## the reaction Ru(hfac)* → Ru(CF3C(O)CC(CF3)O)* + H* on Ru(0001), hfac: hexafluoroacetylacetonate
rev-vdW-DF2 results
remark: this method missed its lab check
transition-state energy relative to the adsorbed reactant: 0.37 eV

## methylated amorphous SiO2 as a model for SiOCH, with 2.8 Si–CH3 nm⁻² and 1.4 OH nm⁻², reaction CHO2* + H2 → HCOOH + H* at a full inhibitor layer of HCOOH (bound by HCOOH + OH* → CHO2* + H2O; 1.4 per nm²), 10 Pa gas pressure, 1.45 nm² cell
transition-state theory on rev-vdW-DF2//r2SCAN+rVV10 results
remark: r2SCAN+rVV10 missed its lab check on layers' densities and losses; one patch of a glass that a learned potential made; the loss may only thin the layer; the slab may have a lower form
log10(net TOF / s⁻¹) at 150 °C, without competing reactions: -18.9
log10(net TOF / s⁻¹) at 250 °C, without competing reactions: -14.9
log10(net TOF / s⁻¹) at 350 °C, without competing reactions: -12.2
log10(net TOF / s⁻¹) at 450 °C, without competing reactions: -10.2

## amorphous Si3N4 with 4.3 NH2 and 4.3 NH per nm², reaction [C8H17O3P]H* + RuO4 → [C8H17O3P]ORuO2(OH)* at a full inhibitor layer of octylphosphonic acid (bound by OctPO3H2 + NH2* → PC8H18O3* + NH3; 4.3 per nm²), less one molecule per cell,, 1.16 nm² cell, gas at 10 Pa
transition-state theory on rev-vdW-DF2//r2SCAN+rVV10 results
remark: not checked against measurements; an unconfirmed saddle; its edge-sharing tetrahedra may be unusually reactive; one patch of a glass that a learned potential made; the reference layer relaxed to a lower form; the slab has a lower form; with estimated vibrations
log10(net TOF / s⁻¹) at 150 °C, without competing reactions: -8.2
log10(net TOF / s⁻¹) at 250 °C, without competing reactions: -6.6
log10(net TOF / s⁻¹) at 350 °C, without competing reactions: -5.5

## elementary step H2* → 2 H* on the Si termination of tetragonal MoSi2(112) at a precoverage of 9.7 H nm⁻², A = 1.24 nm²
r2SCAN+rVV10//rev-vdW-DF2 results
remark: the same calculation in rev-vdW-DF2 missed its lab check on clean surfaces' barriers; the surface itself rearranges; the barrier may be too high, as the path starts above the reactants' lowest state; the layer rearranges into a higher form than its reference, and a lower one may exist; DFT didn't follow the whole path
reverse activation energy relative to the separately adsorbed products: 1.41 eV

## amorphous In-Zn-O with In:Zn = 1:1, O atom (neighbours Zn at 2.00 Å (which has 3 O), Zn at 2.02 Å (5 O), In at 2.06 Å (5 O), In at 2.14 Å (5 O); 2.75 Å from the defect) at an O vacancy holding one H (charge +1; as H on metal; the missing O was bonded to 3 In and 1 Zn; nearest metals Zn at 1.9 Å, In at 2.2 Å, In at 2.6 Å, In at 2.7 Å and Zn at 2.7 Å)
LAK ΔSCF on r2SCAN geometries results
remark: not checked against measurements; a learned potential made the glass; without the cell's charged background, about 0.2 eV higher per unit of positive charge
O 1s XPS binding energy shift vs. the mean over O atoms in the defect-free film: 0.31 eV

## amorphous Al2O3 with 7.2 OH per nm², reaction HfCp2Cl2 → Hf(C5H5)2Cl* + Cl* (HfCp2Cl2 = dichlorobis(cyclopentadienyl)hafnium), 1.11 nm² cell, gas at 10 Pa
transition-state theory on rev-vdW-DF2//r2SCAN+rVV10 results
remark: this method missed its lab check on sticking probabilities; one patch of a glass that a learned potential made; the slab has a lower form
common logarithm of the forward reaction rate coefficient (per second, from the adsorbed state) at 250 °C: 10.9

## InGaZnO4 in the amorphous state, Zn atom (bonded to 5 O; 3.31 Å from the defect) at an O vacancy (charge +2; the missing O was bonded to 1 In, 1 Ga and 1 Zn; nearest metals Zn at 2.0 Å, Ga at 2.3 Å, In at 2.5 Å, Ga at 3.1 Å and Ga at 3.3 Å)
HSE06 on r2SCAN geometries results
remark: such values missed their lab check; a learned potential made the glass
⁶⁷Zn quadrupolar coupling constant C_Q: -22.2 MHz

## O vacancy with 2 neighboring O replaced by 2 N, near the a-SiO2/a-InGaZnO4 interface, within non-crystalline InGaZnO4, 1.3 Å from interface no. 1
TASK results
remark: one site in one model; one charge is only metastable; the glass itself may hold the carrier; the same calculation in HSE06 missed its lab check
Et − Ev (0/-1), a-InGaZnO4: 3.23 eV
Et − Ev (0/-2), a-InGaZnO4: 2.88 eV
Et − Ev (-1/-2), a-InGaZnO4: 2.53 eV